Calculations on aluminum on Co sites in the B20 CoSi(001) / N-terminated TiN(111) coincidence interface (Co-site substitutional solute 0.4 Å off the interface plane, 1 solute per 1.15 nm², 6:15 surface-cell ratio, 0° in-plane rotation, TiN under 1.5% and -2.4% strain) with r2SCAN meta-GGA (remark: not checked against measurements; an idealized interface, with no sites tried inside the TiN; r2SCAN probably overstates its magnetism; may not be fully relaxed; the host has moments that may be an artifact; the interface was relaxed in a higher electronic state) yield a solute binding energy relative to a substitutional site in bulk CoSi, negative if bound of -1.92 eV.

With RPBE, we obtain for Mn substituted on the Co site in the B20 CoSi(001)/O-terminated low-quartz SiO₂(0001) coincidence interface (1.54 nm² of interface per solute atom, surface cell ratio 8:7, relative rotation 0°, residual SiO₂ strain 2.9% / 1.8%) (remark: not checked against measurements; an idealized interface, with no sites tried inside the SiO2; the partner has distorted; the host has moments that may be an artifact; the interface was relaxed in a higher electronic state) a minimum segregation energy over all sites, relative to a substitutional site in bulk CoSi (negative if bound) of -0.93 eV.